Computed values

Formula; Space group; Method; Result
Ti3ZrBa4O12; I4mm, No. 107; r²SCAN; highest frozen-ion linear electro-optic coefficient 1.19 pm/V
B2 AlNi; Pm-3m, No. 221; r²SCAN; "ω_max 380 cm-1; average phonon wavenumber 238 cm-1; Debye temperature from the mean phonon frequency 457 K; largest phonon band gap 56 cm-1; vibrational energy at 0 K 44.3 meV per atom; constant-volume specific heat capacity at 298 K 0.516 J/g·K"